Simulation summary

Calculations on NbFeB in No. 189 with DFT-r2SCAN yield a formation energy per atom of -0.5 eV per atom.

With DFT-r2SCAN, we obtain for NaSi(CN2)N in Pca21 an area-weighted mean surface energy from the Wulff construction of 0.68 J/m², a percentage area of the main crystallographic form in the equilibrium habit of 56 % and an equilibrium morphology flatness of 2.28.